With PET-MAD-S 1.6 (machine-learned potential), we obtain for TiSbTe (Immm) a lowest optical phonon at the zone centre (negative if imaginary) of 75.47 cm⁻¹.

With AM05, we obtain for the (11-20) surface of Ga3Al2PSb4 (R3m) (6.4 Å film) an electron affinity of 4.57 eV.

Calculations on the (001) surface of VIr2Al8 (Immm) (16.6 Å film) with r2SCAN meta-GGA yield a work function of 4.71 eV.

With r2SCAN meta-GGA, we obtain for oxygen-site arsenic (next to 1 Si) in sillimanite (Al2O5Si) (1 out of 20) a net spin moment of the cell of 1 μB and a largest spin moment on one atom of 0.345 μB.

Calculations on a neutral interstitial oxygen atom in As3Ga6N2P (P1) (24-site supercell, all Δμ = 0 relative to the elemental phases) with DFT (PBEsol) yield a formation energy of -1.66 eV.

Calculations on Au2InMg3 (P4/mmm) with DFT (PBEsol) yield a formation energy of -0.44 eV per atom.

With PET-MAD-S 1.6 (machine-learned potential), we obtain for a (001) slab of Cl6In2Zr (C2/m) (thickness t = 11.5 Å) (remark: doubtful) a surface energy of 0.02 J/m².

With OFR2, we obtain for a thin (100)-oriented layer of Rh2V (about 10 Å thick, with platinum in place of the outermost rhodium) a density of states within about 0.2 eV of the Fermi level of 1.021 states/eV per atom.

Calculations on BiMnSe3 (P2_1/m) with DFT (PBEsol) yield a volume of 23.0 Å³ per atom.

Calculations on Co4Ir4NbTi3 (Imm2) with r2SCAN meta-GGA yield a mean distance from Ti to its 11 nearest neighbours of 2.628 Å.

Calculations on ordered Ag2Si0.75Ge0.25S3 (P1) with r2SCAN meta-GGA yield a volume of 21.6 Å³ per atom.

With PET-OMAD-S (machine-learned potential), we obtain for a (010) slab of ordered In0.8Al0.2P0.4As0.6 (Cm) (thickness t = 4.2 Å) a surface energy of 0.55 J/m².

Calculations on cobalt-site rhodium (site 1 of 2) in Co2O5Sr2 (Cm) (1 out of 8) with vdW-DF2 (remark: doubtful: it includes the strain energy of another functional's geometry) yield a substitution energy of 0.94 eV.

Calculations on Br3Cs2I2Tl3 (C2/m) with optB88-vdW (remark: doubtful: it includes the strain energy of another functional's geometry) yield a formation energy of -1.50 eV per atom.

With r2SCAN meta-GGA, we obtain for MgHg2S3 (Cmc21) a volume of 24.9 Å³ per atom.

With OFR2, we obtain for Y3IrNi2Al3 (P31m) a density of states within about 0.4 eV of the Fermi level of 0.767 states/eV per atom.

Calculations on CoFeNi2 (P-3m1) with HISS yield a density of states within about 0.2 eV of the Fermi level of 0.383 states/eV per atom and a spin polarisation near the Fermi level of -50.15 %.

Calculations on the (001) surface of Ta2Al (I41/amd) (6.5 Å film) with HSE06 hybrid DFT yield a density of states within about 0.2 eV of the Fermi level of 0.553 states/eV per atom.

With r2SCAN-L, we obtain for a neutral Fe vacancy in K2FeO6I (Fm-3m) (40-atom cell) (remark: not the ground state) a net spin moment of the cell of 17.97 μB and a largest spin moment on one atom of 3.913 μB.

With HSE06 hybrid DFT, we obtain for a (100) slab of CrB-type BV (Cmcm) (thickness t = 4.5 Å) a work function of 4.11 eV.

With PBEsol+DMFT, we obtain for a (001) slab of CoRh4 (C2/m) (thickness t = 11.2 Å) a largest lasting moment of a d shell in the paramagnet of 0.937 μB, a largest instantaneous moment of a d shell of 1.722 μB and a mass enhancement of the quasiparticles of 1.662.

Calculations on a (100) slab of GeLaTa (P4/nmm) (thickness t = 6.1 Å) with HSE06 hybrid DFT yield a density of states within about 0.2 eV of the Fermi level of 0.864 states/eV per atom.

Calculations on a thin (100)-oriented layer of AgBr2Cs (about 10 Å thick, with gold in place of the outermost silver) with HSE06 hybrid DFT yield an electron affinity of 2.92 eV.

With DFT-LDA, we obtain for Pb substituting for Sn in SnC2O4 (C2/c) (1 in 6) a calculated widest gap near the Fermi level of 2.471 eV and a calculated gap between filled and empty levels of 2.471 eV.